First-principles data

the hafnium tin carbide HfSn2C3 [P3m1] was studied in MS0, where its electron effective mass equals 0.57 m_0.
Within OFR2, TiSnSe4 [C2/m] (-1.2% biaxial strain in the (100) plane) is found to have a calculated bandgap of 0.00 eV.
Within BEEF-vdW, Sr2YNbO6 [C2/m] is found to have a ΔE_f of -3.21 eV/atom.
Within PBEsol, the potassium lithium gallium fluoride K2LiGaF6 [Fm-3m] is found to have a lowest Γ-point phonon frequency excluding acoustic modes (imaginary reported as negative) of 90.16 cm⁻¹, a κ_l,avg (300 K) of 1.973 W m⁻¹ K⁻¹ and an average lattice thermal conductivity of the isotopically pure crystal at room temperature of 1.976 W m⁻¹ K⁻¹.